{"formula": "rhombohedral lithium metaniobate", "sg": "#161", "case": "Pb_Nb", "xc": "G0W0 from r2SCAN + r2SCAN relaxation energies", "remark": "spin-orbit coupling matters here, and is left out; the host's gap is unsure; not converged with the cell's size; not checked against measurements", "charge-state transition level (-/3-) referenced to the VBM [eV]": 3.63}
{"formula": "bare CoSi2(111), ending in a Si-Co-Si trilayer", "case": "intact adsorbed BH3, coverage 0.91 per nm²", "xc": "r2SCAN on r2SCAN+rVV10 geometries", "Φ_(surface+adsorbate) [eV]": 5.45}
{"formula": "gallium monophosphide", "case": "Cd_Ga–V_Ga, charge -2, atom: P with 2 Ga at 2.39 to 2.40 Å, 1 P at 2.45 Å and 1 Cd at 2.76 Å, 1.7 Å from the defect", "xc": "r2SCAN ΔSCF", "remark": "such values missed their lab check, which had only other elements; one k-point can split like atoms by about 0.3 eV; less sure, as charge may have moved towards the hole", "change in phosphorus 2p binding energy from its perfect-crystal value [eV]": -0.38, "final-state contribution to the P 2p core-level shift relative to the perfect crystal [eV]": -0.31}
{"formula": "HfO2/SiO2 bilayer on Si(110)", "case": "Si dangling bond (backed by three Si, a centre of the Pb family) near the interface, 0.6 Å into the Si from interface 4, the lower (110) face of Si against SiO2, total charge 0, reaction: Si• + H2 → Si-H + H", "xc": "r2SCAN+rVV10", "remark": "one path at one site in one model; the released atom ends up bonded, not free; the same calculation in HSE06 missed its lab check", "ΔEIS vs. DB⁰ + H2(g) [eV]": -0.07, "transition-state energy relative to the isolated neutral dangling bond and gas-phase H2 [eV]": 0.81, "final-state energy, EFS, with the bare neutral dangling bond and H2 in the gas phase as the energy zero [eV]": -0.03}
{"formula": "amorphous Ga2O3", "case": "O atom (bonded to 3 Ga; 3.19 Å from the defect) at an O vacancy holding one H (charge +1; as H on metal; the missing O was bonded to 3 Ga; nearest metals Ga at 1.8 Å, Ga at 2.2 Å, Ga at 2.3 Å, Ga at 3.1 Å and Ga at 3.6 Å)", "xc": "LAK on r2SCAN geometries", "remark": "such values missed their lab check; a learned potential made the glass", "C_Q (e²qQ/h) of ¹⁷O [MHz]": 3.67}
{"formula": "tetragonal (P42/nmc) ZrO2 with Sr on 3.12% of the cation sites and Nb on 6.25% of the cation sites", "case": "stress-free, one quasi-random Zr29Nb2SrO64 cell", "xc": "r2SCAN+rVV10", "remark": "not checked against measurements", "bulk modulus (Voigt–Reuss–Hill average) [GPa]": 171, "G_VRH [GPa]": 57}
{"formula": "glassy MgSiO3", "case": "reaction Si-O + H2 → Si-H + H-O of one molecule with one Si-O bond, 1.65 Å Si–O bond, the one site taken for a low TS, attacked Si neighbours 4 O, leaving O neighbours 1 Si and 2 Mg, 93° and 113° to the bond, FS", "xc": "r2SCAN+rVV10", "remark": "a learned potential made the glass; other bonds change too", "atoms-in-molecules (AIM) charge on the Si undergoing attack [e]": 3.11, "QTAIM charge of the leaving O atom [e]": -1.42, "net Bader charge on the reacting molecule's attacking H [e]": -0.72, "transferred-H Bader charge [e]": 0.60}
{"formula": "clean rutile SnO2(110)", "case": "ordered monolayer of the amine C10H6F17N (R-NH2 → RNH2*, R = 1H,1H,2H,2H-perfluorodecyl), areal density 3.11 nm⁻², 2-molecule supercell", "xc": "rev-vdW-DF2", "remark": "this kind of calculation missed its lab check; sensitive to the slab's thickness", "monolayer height, measured from the uncoated surface's highest atom to the molecules' highest atom with H omitted [Å]": 11.3}
{"formula": "hydrogen-terminated Si(001) 2×1 surface", "case": "band of the bend of GeH bonded to B, Ge and two Si (mixed with the Ge-B stretch of BH2 bonded to two Ge; 2 modes per cell) at the reacting site after the step BH3(g) + H* → BH2* + H2(g) (at a surface Ge atom next to Ge), cell area 2.4 nm²", "xc": "rev-vdW-DF2", "remark": "not checked against measurements; the product may have lower forms", "infrared intensity I⊥ (per cell, field perpendicular to the surface plane) [km/mol]": 0.5}
{"formula": "Al(CH3)I* → Al(CH3)* + I*, Al/Cu-terminated θ-CuAl2(101)", "xc": "RPBE//rev-vdW-DF2", "activation barrier relative to the adsorbed reactant [eV]": 0.25}
{"formula": "Mo(CH3NCH2)(ads) → Mo(ads) + CH3NCH2(ads) on Mo3Si(110), Si termination, Si precoverage 17.7 nm⁻²", "case": "surface cell area 1.35 nm²", "xc": "harmonic transition-state theory on optB88-vdW//rev-vdW-DF2", "remark": "the same calculation in rev-vdW-DF2 missed its lab check on clean surfaces' barriers; the surface itself rearranges; the barrier may be too high, as the path starts above the reactants' lowest state; the search may have missed a lower arrangement of the layer; only an estimate, as no saddle converged", "200 °C forward rate constant, log10(k/s⁻¹)": -3.2, "300 °C forward rate constant, log10(k/s⁻¹)": -0.2, "400 °C forward rate constant, log10(k/s⁻¹)": 1.9}
{"formula": "glassy Zr2Al2O7", "case": "reaction Zr-O + NH3 → Zr-NH2 + H-O of one molecule with one Zr-O bond, a single bond of length 2.17 Å selected for low TS energy, target Zr bound to 7 O, departing O bound to 1 Al plus 2 Zr at 99° and 138° from the bond", "xc": "r2SCAN+rVV10", "remark": "a learned potential made the glass; rough, as the saddle's unstable mode wasn't resolved; the attacked bond doesn't fully break", "ΔZPE‡ relative to the separated gas molecule and glass host [eV]": 0.02}
{"formula": "amorphous In-Ga-Zn oxide (In:Ga:Zn = 2:3:1)", "case": "O atom (of a hydroxyl; neighbours In at 2.22 Å (which has 6 O), In at 2.23 Å (6 O), In at 2.27 Å (6 O); H at 0.989 Å; 0.99 Å from the defect) at interstitial H (charge -1; as a hydroxyl; nearest metals In at 2.6 Å, In at 2.7 Å, In at 2.7 Å, In at 2.8 Å and In at 2.9 Å)", "xc": "LAK ΔSCF on r2SCAN geometries", "remark": "a learned potential made the glass; it may ionize in a larger cell; metals trap two of the electrons, and in HSE06 such forms are almost never as stable as charge +1; includes a lasting rearrangement of the glass; without the cell's charged background, about 0.2 eV higher per unit of positive charge", "ΔEB(O 1s) with respect to the pristine-film O average [eV]": 0.70}
{"formula": "α-cristobalite SiO2(101) with 4.9 single silanols per nm²", "case": "Si atom (in a molecule with no bond to the surface; bonded to 3 O and C) of intact adsorbed Si(nPr)(OMe)3, coverage 0.61 per nm²", "xc": "r2SCAN ΔSCF on r2SCAN+rVV10 geometries", "remark": "its lab check passed, but had no case like this", "Si 2p3/2 core-level binding energy (CLBE, from the surface's pre-adsorption vacuum level, aligned to one measured peak) [eV]": 108.09, "Si 2p3/2 relative binding energy (substrate line set to zero) [eV]": -0.55, "initial-state Si 2p3/2 chemical shift referenced to the substrate signal [eV]": -0.38, "relaxation contribution to the Si 2p3/2 chemical shift with respect to the substrate peak [eV]": -0.17}
{"formula": "IGZO", "sg": "#160", "case": "F_i, ordered approximant, net defect charge -1 e, 1×10²⁶ defects/m³, e-ph scattering omitted", "xc": "PBEsol (partly with r2SCAN force constants) + T-matrix and Boltzmann transport", "remark": "the same calculation in r2SCAN missed its lab check on dopants that give free carriers; the defect's scattering is probably a little low; the real, disordered material conducts heat much less well", "average rate of phonon scattering by defects at 1 THz [ns⁻¹]": 0.55, "average rate of phonon scattering by defects at 1.5 THz [ns⁻¹]": 3.3}
{"formula": "amorphous La2Si2O7", "case": "reaction Si-O + NH3 → Si-NH2 + H-O of one molecule with one Si-O bond, at one 1.64 Å bond picked for a low product, with the attacked Si bonded to 4 O, and the leaving O to 1 Si and 2 La at angles of 86° and 165° to the bond", "xc": "rev-vdW-DF2 on r2SCAN+rVV10 geometries", "remark": "barely checked against measurements; a learned potential made the glass; other bonds change too; probably about 0.2 eV too low, to judge by coupled cluster on molecules; the search is unsure in glasses with a metal", "saddle-point energy (isolated molecule + pristine glass taken as zero) [eV]": 1.65}
{"formula": "CH3C(CH3)N on the Al/Cu-terminated η2-CuAl(001) surface, with a the longest and b the shortest cell axis", "xc": "rev-vdW-DF2", "adsorbate net charge from Bader charge analysis [e]": -0.91, "work function change upon adsorption at one adsorbate per 1.23 nm² [eV]": -0.70, "highest unscaled harmonic adsorbate frequency ω_max [cm-1]": 3007}
{"formula": "a-HfO2-coated a-InGaZnO4", "case": "In atom (bonded to 5 O at 2.06 to 2.44 Å and 1 F at 2.11 Å; bonded to the added F; 1.6 Å into the amorphous InGaZnO4 from the interface) at an O vacancy with added F (charge +1; 0.9 Å into the amorphous InGaZnO4 from the interface) in a stack", "xc": "r2SCAN ΔSCF on HSE06 geometries", "remark": "atoms' shifts narrowly missed their lab check; one small model of the interface; includes a wider rearrangement of the stack", "core-level shift (CLS) of In 3d from its mean binding energy inside the pristine (defect-free) amorphous InGaZnO4 [eV]": 0.00}
{"formula": "clean Ru(0001)", "case": "Cl atom (in Cl3Si; bonded to Si, and to Ru of the surface; one of 2 alike) of the adsorbed product of the step SiCl4 → SiCl3* + Cl*, coverage = 0.99/nm2", "xc": "r2SCAN+rVV10", "remark": "the product may have lower forms", "Cl–Si bond length [Å]": 2.18, "Cl–Ru bond length to the surface [Å]": 2.51, "vertical offset Δz from the highest non-H atom of the pre-adsorption surface [Å]": 2.5}
{"formula": "rutile TiO2", "sg": "P42/mnm", "case": "Pd on Ti's site, charge +1, spin 1/2, about C1 symmetry, nucleus: Pd with 6 O at 1.94 to 1.98 Å, part of the defect, 1.94 Å from the atom with the most spin", "xc": "DD-PBE0 on HSE06 geometries", "remark": "transition-metal guests' couplings missed their lab check; a lower, rearranged state exists; the orbital term is left out, and may be large", "axial term (A∥ − a)/2 of the hyperfine interaction with the palladium-105 nucleus [MHz]": 8.12}
{"formula": "gas-phase ligand exchange Rh(Me-amd)(CO)2 + SiH3N(CH3)2 → Rh(N(CH3)2)(CO)2 + SiH3N(C(CH3)(NCH3))(CH3)", "case": "Me-amd: N,N'-dimethylacetamidinate", "xc": "PW6B95-D3(BJ)//ωB97X-D3(BJ)", "remark": "not checked against measurements", "ΔrH(298 K) [kJ/mol]": 106.4}
{"formula": "elementary step CHNH2* → NH2* + CH* on RuAl(110) with mixed Al/Ru termination", "xc": "optB88-vdW//rev-vdW-DF2", "remark": "the same calculation in rev-vdW-DF2 missed its lab check", "activation barrier relative to the adsorbed reactant [eV]": 0.41}
{"formula": "(001)-cut slab of alpha-PbO2-type GeO2 (Pbcn) with 6 cationic layers and vacuum on both sides", "case": "indices based on a 4.3 × 5.3 × 4.8 Å unit cell, 2×1 supercell, coverage of 2 HF per 46 Å² on each side", "xc": "r2SCAN+rVV10", "remark": "not checked against measurements; sensitive to the arrangement of H", "unsigned vacuum potential jump ΔV_vac between opposite faces [eV]": 0.00, "IE shift vs. bare film (from bulk Ev, avg. of both faces) [eV]": -0.47}
{"formula": "α-aluminum(III) oxide", "sg": "#167", "case": "C_O–F_O, charge state -3, C1 symmetry", "xc": "RPBE at r2SCAN's lattice", "average distance between the defect C and its 3 neighbouring Al atoms in a supercell of 80 lattice sites sampled at a single k-point [Å]": 1.904, "shortest F–Al bond length at the defect (80-site supercell, single k-point) [Å]": 1.810}
{"formula": "an O vacancy near the interface of amorphous HfO2 on amorphous SiO2 (model 2)", "case": "1.2 Å into the amorphous SiO2 from interface 1, total charge 0, reaction: Si-Si + HF → Si-F + H-Si", "xc": "RPBE", "remark": "one path at one site in one model; an end point may not be fully relaxed; may include a change elsewhere in the stack; the reactants have a lower arrangement; the products have a lower arrangement; not checked against measurements", "reaction energy (negative = exothermic) [eV]": 0.09}
{"formula": "zinc-blende GaSb", "sg": "F-43m", "case": "Sb on Ga's site, net spin 1 μB at charge +1 and 0 μB at charge 0", "xc": "HISS", "ΔQ in the one-dimensional configuration coordinate diagram (+1/0) [amu^½ Å]": 2.08, "largest atom displacement on changing charge state, +1/0 [Å]": 0.07}
{"formula": "interstitial H near the interface of amorphous Al2O3 on SnO(001)", "case": "5.3 Å into the SnO layer from interface 2, coordination 1 O (q = +1) and 2 Sn (q = -1)", "xc": "HSE06+D3(BJ)", "remark": "one site in one model; a metastable level; this method missed its lab check; includes rebonding", "ΔQ = (Σ mi ΔR_i²)^½ between charge states 0 and -1 [amu^½ Å]": 7.0}
{"formula": "Ga-As bond breaking by HF(aq) in GaAs modeled as a Ga(OH)2(H2O)-AsH2 cluster", "case": "plus 4 explicit H2O, etchant conc. 1 M, route beginning with attachment of the incoming group to the metal", "xc": "PBE0-D3(BJ)/SMD//B3LYP-D4", "remark": "this method missed its lab check; the change with temperature is unreliable; the metal has fewer neighbors than in many solids, so may react far more easily than its film; the metal may hold too few waters; ωB97M-V's barriers on metals are below measured ones", "log10 k (Eyring, per bond, k in s⁻¹, 80 °C, 1 M etchant)": 2.3}
{"formula": "initially bare GaAs(110), after adsorbing 8.9 Cl per nm²", "case": "removal of one surface atom as GaCl3(g), 1.35 nm² cell", "xc": "RPBE//r2SCAN+rVV10", "remark": "not checked against measurements; a rebuilt layer, which a real surface needn't reach; an upper bound", "ΔE_removal at the most favorable site found, with any ligands drawn from the surface [eV]": -0.06}
{"formula": "B replacing Si at the coincidence heterointerface of the tetragonal polymorph of MoSi2, (110) face, and the N-terminated (111) face of TiN", "case": "A = 0.71 nm² per solute, coincidence lattice of 4:9 surface meshes, azimuthal rotation 0.1°, TiN strained by 0.9% and 0.6%", "xc": "RPBE", "remark": "the same calculation in r2SCAN missed its lab check; an idealized interface, with no sites tried inside the TiN; the fracture surfaces are metastable", "Δ(2γ_int) per solute atom in the Rice-Wang model, solute on the TiN fracture surface (negative = embrittling) [eV]": -1.12}
{"formula": "the reaction Ti(NH2)Cp2* → TiCp2(NH)* + H* on N/Ti-terminated TiN(100)", "xc": "RPBE//rev-vdW-DF2", "activation barrier relative to the adsorbed reactant [eV]": 1.07}
{"formula": "one Se atom on suspended monolayer hexagonal BN with a tetravacancy of one N and its three bonded neighbours", "case": "at its lowest-energy site", "xc": "r2SCAN+rVV10", "remark": "bonds of the sheet break open", "distance to the membrane center plane [Å]": 0.24, "Bader effective charge of Se [e]": 1.23, "magnetic moment in the PAW sphere of Se [Bohr magnetons]": 0.33, "minimum guest-to-sheet selenium–nitrogen distance r_min [Å]": 1.78, "greatest distance by which a membrane atom is displaced [Å]": 0.55, "total magnetization [Bohr magnetons]": 2}